DFT results

triclinic C₄H₈N₁₀O₈ [No. 2], P = 3 GPa | rVV10 (remark: doubtful) | CBM effective mass 4.08 m0
ZrIr3Ga2 [P4/mmm], at 5 GPa | r²SCAN | compression modulus 258 GPa
hexagonal CuGeY [No. 187] | r²SCAN (remark: doubtful: it relaxed to a cell whose proportions differ from the given one's by over 8%) | volume 19 A^3/atom
tetragonal Au₄FePdSb [No. 123] | r²SCAN (remark: not the ground state) | magnetic moment per atom 0.0 μB per atom